Calculated properties

When [Zr(C4H5NO4)(OH)2(H2O)2] in water (pentagonal bipyramidal, singlet, ligand bound by 1 amine N and 2 carboxyl O; ligand, in any protonation state: iminodiacetate) is calculated with ωB97M-V/SMD//B3LYP-D4 with no outer waters, the min. WBI, Zr–O(ligand carboxyl) is 0.45, the largest Wiberg index of the Zr–O bonds to carboxyl donor atoms is 0.48, the Zr–ligand Wiberg bond order (amine N donor) is 0.34, the lowest Wiberg index between zirconium and a hydroxo ligand is 0.79, the highest Wiberg bond index (WBI) between Zr and a hydroxide ligand is 0.92 and the smallest Zr–O(water) Wiberg bond index (WBI) is 0.28.